DFT results

## the reaction N2O* → NO* + N* on Rh(111) precovered with 1.9 (Cp) per nm², 1.57 nm² cell
optB88-vdW//rev-vdW-DF2 results
remark: the same calculation in rev-vdW-DF2 missed its lab check on clean surfaces' barriers
activation barrier from the adsorbed reactant: 0.40 eV
reverse activation barrier from the separately adsorbed products: 2.11 eV
energy of the transition state relative to the gas-phase reactant: -0.45 eV

## the reaction Hacac* → acac* + H* on Ir(100), Hacac: acetylacetone (enol), acac: acetylacetonate
rev-vdW-DF2 results
remark: this method missed its lab check
activation barrier from the adsorbed reactant: 0.86 eV
energy of the transition state relative to the gas-phase reactant: -1.39 eV